DFT results

Formula	Case	Method	Remark	Result
gas-phase reaction AlMe3(py) → AlMe3 + pyridine	py: pyridine	ωB97M-V//PBE0-D3(BJ)	this method missed its lab check	bond dissociation enthalpy at 298 K 108.1 kJ/mol; Gibbs energy of reaction at 298 K and 1 bar 58 kJ/mol; Gibbs energy of reaction at 500 K and 1 bar 25 kJ/mol; Gibbs energy of reaction at 700 K and 1 bar -7 kJ/mol
gas-phase reaction Ga(SiH3)3 → Ga(SiH3)2 + SiH3	-	ωB97M(2)//PBE0-D3(BJ)	not checked against measurements	bond dissociation enthalpy at 298 K 279.5 kJ/mol
gas-phase reaction TaO(OMe)3 → TaO(OMe)2 + OMe	-	r2SCAN-D4//PBE0-D3(BJ)	not checked against measurements	bond dissociation enthalpy at 298 K 459.4 kJ/mol
gas-phase reaction InCl2(hmds) → InCl2 + hmds	hmds: bis(trimethylsilyl)amido	ωB97M-V//PBE0-D3(BJ)	not checked against measurements	bond dissociation enthalpy at 298 K 326.0 kJ/mol; Gibbs energy of reaction at 298 K and 1 bar 265 kJ/mol; Gibbs energy of reaction at 500 K and 1 bar 220 kJ/mol; Gibbs energy of reaction at 700 K and 1 bar 176 kJ/mol
gas-phase reaction TiH(OMe)3 → Ti(OMe)3 + H	-	ωB97M-V//PBE0-D3(BJ)	not checked against measurements	bond dissociation enthalpy at 298 K 244.3 kJ/mol; Gibbs energy of reaction at 298 K and 1 bar 200 kJ/mol; Gibbs energy of reaction at 500 K and 1 bar 169 kJ/mol; Gibbs energy of reaction at 700 K and 1 bar 138 kJ/mol
gas-phase reaction Te(NMe2)2 → Te(NMe2) + NMe2	-	ωB97M-V//PBE0-D3(BJ)	not checked against measurements	bond dissociation enthalpy at 298 K 173.5 kJ/mol; Gibbs energy of reaction at 298 K and 1 bar 115 kJ/mol; Gibbs energy of reaction at 500 K and 1 bar 75 kJ/mol; Gibbs energy of reaction at 700 K and 1 bar 36 kJ/mol
the gas-phase reaction In(NMe2)(OiPr)2 → In(OiPr)2 + NMe2	-	ωB97M(2)//PBE0-D3(BJ)	not checked against measurements	bond dissociation enthalpy at 298 K 233.6 kJ/mol
the gas-phase reaction Pt(CO)3(py) → Pt(CO)3 + pyridine	py: pyridine	CCSD(T)//PBE0-D3(BJ)	not checked against measurements	bond dissociation enthalpy at 298 K 24.5 kJ/mol
gas-phase reaction SiF(NMe2)3 → Si(NMe2)3 + F	-	ωB97M(2)//PBE0-D3(BJ)	-	bond dissociation enthalpy at 298 K 678.6 kJ/mol
the gas-phase reaction HfCl4(CO) → HfCl4 + CO	-	ωB97M-V//PBE0-D3(BJ)	not checked against measurements	bond dissociation enthalpy at 298 K 20.3 kJ/mol; Gibbs energy of reaction at 298 K and 1 bar -18 kJ/mol; Gibbs energy of reaction at 500 K and 1 bar -46 kJ/mol; Gibbs energy of reaction at 700 K and 1 bar -73 kJ/mol
the gas-phase reaction PMe2(OtBu) → PMe2 + OtBu	-	CCSD(T)//PBE0-D3(BJ)	not checked against measurements	bond dissociation enthalpy at 298 K 361.1 kJ/mol
gas-phase reaction Cr(CO)5(PH3) → Cr(CO)4(PH3) + CO	-	CCSD(T)//PBE0-D3(BJ)	the program warned about an electronic state	bond dissociation enthalpy at 298 K 177.9 kJ/mol
gas-phase reaction Ir(C5Me5)(C2H4)2 → Ir(C5Me5)(C2H4) + C2H4	-	r2SCAN-D4//PBE0-D3(BJ)	not checked against measurements	bond dissociation enthalpy at 298 K 198.1 kJ/mol
gas-phase reaction Pt(CO)3(CNMe) → Pt(CO)2(CNMe) + CO	CNMe: methyl isocyanide	PBE0-D3(BJ)	not checked against measurements	bond dissociation enthalpy at 298 K 62.3 kJ/mol; reaction entropy at 298 K and 1 bar 163 J/(mol K)
the gas-phase reaction W(OH)5 → W(OH)4 + OH	-	PBE0-D3(BJ)	not checked against measurements	bond dissociation enthalpy at 298 K 396.8 kJ/mol; reaction entropy at 298 K and 1 bar 150 J/(mol K)
the gas-phase reaction MnF → Mn + F	-	ωB97M-V//PBE0-D3(BJ)	-	bond dissociation enthalpy at 298 K 429.9 kJ/mol; Gibbs energy of reaction at 298 K and 1 bar 403 kJ/mol; Gibbs energy of reaction at 500 K and 1 bar 384 kJ/mol; Gibbs energy of reaction at 700 K and 1 bar 365 kJ/mol